DFT results

formula & space group & system & method & remark & result \\
\hline
NbWSi4 & C2/m, #12 & (100)-oriented surface, 8.0 Å slab & DFT-PBE & - & workfunction 4.27 eV \\
MoW2N3 & R32 & - & rSCAN & - & electronic DOS in a window of about ±0.4 eV centered on the Fermi energy 0.523 states/eV per atom \\
WCrSi4 & C2/m, #12 & (100)-oriented surface, 15.3 Å slab & DFT-PBE & doubtful & workfunction 4.44 eV \\
Al2In2Sb3N & Cmm2, #35 & - & MS2 & doubtful & electronic DOS in a window of about ±0.4 eV centered on the Fermi energy 0.245 states/eV per atom \\